First-principles data

bare TiN(100), reaction Hf(MeCp)2Me(OMe) → C14H19HfO* + H* (by C-H scission, with the H going to the surface's N; Hf(MeCp)2Me(OMe) = methoxo(methyl)bis(methylcyclopentadienyl)hafnium), 1.16 nm² cell, gas at 10 Pa / transition-state theory on r2SCAN+rVV10 (remark: this method missed its lab check on sticking probabilities; with estimated vibrations) / log10 of the attempt frequency for reaction from the adsorbed state in s⁻¹ at 250 °C: 12.5 / log10 of the forward rate constant from the adsorbed state (s⁻¹) at 250 °C: 3.2
bare Ru(0001) slab, reaction Hf(OtBu)4 → Hf(OtBu)3* + OtBu* (Hf(OtBu)4 = tetrakis(tert-butoxo)hafnium) at a full inhibitor layer of bis(dimethylamino)dimethylsilane (bound by SiMe2(NMe2)2 → SiC6H17N2* + ½ H2; 1.9 per nm²), 10 Pa gas pressure, 1.57 nm² cell / transition-state theory on r2SCAN+rVV10 (remark: not checked against measurements; from a constrained structure, not a true saddle; the inhibitors move aside, over an unknown barrier; with estimated vibrations) / log10 of the attempt frequency for reaction from the adsorbed state in s⁻¹ at 250 °C: 11.8 / log10 of the forward rate constant from the adsorbed state (s⁻¹) at 250 °C: -27.2
a-SiO2 (4.1 OH/nm²), reaction O-[C5H13O2Si]* + HfCl4 → O-HfCl3* + [C5H13O2Si]Cl at a full inhibitor layer of trimethoxy(propyl)silane (bound by Si(nPr)(OMe)3 + H* → SiC5H13O2* + CH4O; 2.8 per nm²), 10 Pa gas pressure, 1.45 nm² cell / transition-state theory on r2SCAN+rVV10 (remark: not checked against measurements; one patch of a glass that a learned potential made; the slab has a lower form; with estimated vibrations) / log10 of the attempt frequency for reaction from the adsorbed state in s⁻¹ at 250 °C: 13.1 / log10 of the forward rate constant from the adsorbed state (s⁻¹) at 250 °C: -13.6
bare Cu(111) slab, reaction RuO4 → RuO4* (between the inhibitors) at a full inhibitor layer of benzotriazole (bound by benzotriazole → C6H4N3* + ½ H2; 4.7 per nm²), 10 Pa gas pressure, 1.48 nm² cell / transition-state theory on r2SCAN+rVV10 (remark: not checked against measurements; from a constrained structure, not a true saddle; the adsorbed precursor is ionized, so this holds only at about one per cell; the inhibitors move aside, over an unknown barrier; the top may be a constrained point on the way into the layer; with estimated vibrations) / log10 of the attempt frequency for reaction from the adsorbed state in s⁻¹ at 250 °C: 12.1 / log10 of the forward rate constant from the adsorbed state (s⁻¹) at 250 °C: -1.5
Si0.5Ge0.5(100), with OH on each dimer's Si and H on its Ge, on alternate sides of the row, reaction Ge-H* + BuSH → Ge-SBu* + H2 (BuSH = butanethiol), 10 Pa gas pressure, 1.22 nm² cell / transition-state theory on r2SCAN+rVV10 (remark: this method missed its lab check on sticking probabilities; one random arrangement of the alloy; with estimated vibrations) / log10 of the attempt frequency for reaction from the adsorbed state in s⁻¹ at 250 °C: 12.1 / log10 of the forward rate constant from the adsorbed state (s⁻¹) at 250 °C: -3.5
a-Al2O3 (7.2 OH/nm²), reaction Hf(NO3)4 → Hf(NO3)3* + NO3*, 10 Pa gas pressure, 1.11 nm² cell / transition-state theory on r2SCAN+rVV10 (remark: this method missed its lab check on sticking probabilities; a lower path may exist; includes a surface proton's move; one patch of a glass that a learned potential made; other bonds change too; the slab has a lower form; with estimated vibrations) / log10 of the attempt frequency for reaction from the adsorbed state in s⁻¹ at 250 °C: 13.0 / log10 of the forward rate constant from the adsorbed state (s⁻¹) at 250 °C: -4.1
bare Mo(110) slab, reaction tBuCOOH → C5H9O2* + H* (by C-H scission; tBuCOOH = pivalic acid), 10 Pa gas pressure, 1.12 nm² cell / transition-state theory on r2SCAN+rVV10 (remark: this method missed its lab check on sticking probabilities; with estimated vibrations) / log10 of the attempt frequency for reaction from the adsorbed state in s⁻¹ at 250 °C: 13.0 / log10 of the forward rate constant from the adsorbed state (s⁻¹) at 250 °C: 5.4
bare W(110) slab, reaction Si2Cl6 → Si(SiCl3)Cl2* + Cl* at a full inhibitor layer of butanethiol (bound by BuSH → C4H9* + S* + ½ H2; 2.7 per nm²), 10 Pa gas pressure, 1.48 nm² cell / transition-state theory on r2SCAN+rVV10 (remark: not checked against measurements; from a constrained structure, not a true saddle; the true top may be higher; with estimated vibrations) / log10 of the attempt frequency for reaction from the adsorbed state in s⁻¹ at 400 °C: 12.4 / log10 of the forward rate constant from the adsorbed state (s⁻¹) at 400 °C: 7.4